First-principles data

r2SCAN predicts that BaF$_5$Rb$_4$ (I4/m) has a shear modulus of 6 GPa and an elastic modulus (E) of 16 GPa.

r2SCAN predicts that Hf$_2$N$_3$Y (P-3m1) has a V/N of 12.4 Å^3/atom.

Boltzmann equation in r2SCAN+rVV10 gives Cd$_3$STe$_2$ (P3m1) a fractional contribution of intermode tunnelling to κ$_{ph}$ at room temperature from the phonon Boltzmann equation in r2SCAN of 3.00 %, a κ$_L$,max/κ$_L$,min at room temperature (r2SCAN, BTE) of 1.14, a worst-direction phonon thermal conductivity k$_{ph}$ at room temperature (Boltzmann transport, r2SCAN) of 2.85 W m-1 K-1, an average frequency-normalised phonon linewidth at room temperature (Boltzmann transport, r2SCAN) of 2.90 % and an average κ$_L$ at room temperature (BTE, r2SCAN) of 3.11 W m-1 K-1.

r2SCAN, harmonic gives Hg$_2$Nb$_2$O$_7$ pyrochlore a lowest Γ-point optical phonon frequency (r2SCAN, negative if imaginary) of -108 1/cm, a highest Γ-point phonon frequency without LO-TO splitting (r2SCAN) of 872 1/cm, a min. cell-doubling phonon freq. (r2SCAN, imaginary as negative) of -76 1/cm, a largest imaginary phonon frequency (r2SCAN, given as negative, 0 if none) of -108 1/cm and a maximum phonon frequency (r2SCAN) of 884 1/cm.

HSE06+D3 gives AlSSi (R-3m) (temperature: 300) a phonon thermal conductivity along c at room temperature from Boltzmann transport calculations with the HSE06 hybrid functional of 4.57 W m-1 K-1.

HSE06 gives Mn$_2$O$_8$V$_3$ (C2/m) a calculated smallest valence-to-conduction band separation at the same k-point of 2.02 eV.

r2SCAN+U gives NiV2O6 (P-1) (remark: without LO-TO splitting) an ω$_{max}$(Γ) of 1004 1/cm.

HSE06 predicts that MgCdSe2 (Pna21) has a calculated electronic band gap of 2.64 eV.

r2SCAN+rVV10 predicts that KNdGeS4 (P21) (remark: 4f moments left out) has a magnetic moment per atom of 0.00 μB/atom.

r2SCAN predicts that NbO$_4$Ta (I4$_1$) has a V/N of 11.7 Å^3/atom.

G0W0@r2SCAN predicts that gamma-MoNi$_3$ has a G0W0 electron lifetime at 2 eV of 4.4 fs, a G₀W₀ IMFP for 2 eV electrons of 1.8 nm, a G₀W₀ IMFP for 5 eV electrons of 1.4 nm, a G0W0 quasiparticle lifetime of holes 2 eV below the Fermi level of 3.8 fs and an inelastic scattering length of holes at 2 eV in the G0W0 approximation of 0.6 nm.

HSE06+D3 predicts that Lu$_2$S$_2$Te (Immm) has a magnetic moment per atom of 0.00 μB/atom.